Task: estimate the r2SCAN meta-GGA result for tin incorporated on the phosphorus sublattice in zinc-blende indium phosphide (in the q = -1 charge state).
Answer: radial distance R of the 4 nearest In atoms from Sn 2.70 Å and Sn–In stretching force constant for the 4 nearest In neighbors 7.5 eV/Å²